Simulation summary

clean (001) face of TiSi2 in the C54 structure, surface Ti atom (bonded to 8 Si, and to N of the adsorbate; 0.1 Å above the adsorbate-free surface's top heavy atom) beside intact adsorbed HNMe2, adsorbed at an areal density of 0.64/nm² by RPBE ΔSCF on r2SCAN+rVV10 geometries (remark: its lab check passed, but had no case like this; the thin slab distorts; the surface is metastable, as it has a lower form; its calibration, in a metal, may not carry over) => titanium 2p3/2 electron binding energy below the Fermi level after calibration against a single experimental peak 454.03 eV
bare TiN (100) substrate, surface Ti atom (bonded to 5 N, and to O of the adsorbate; 0.2 Å above the adsorbate-free surface's top heavy atom) beside intact adsorbed MeCHO, adsorbed at an areal density of 0.86/nm² by r2SCAN ΔSCF on r2SCAN+rVV10 geometries (remark: its lab check passed, but had no case like this; its calibration, in a metal, may not carry over) => titanium 2p3/2 electron binding energy below the Fermi level after calibration against a single experimental peak 455.49 eV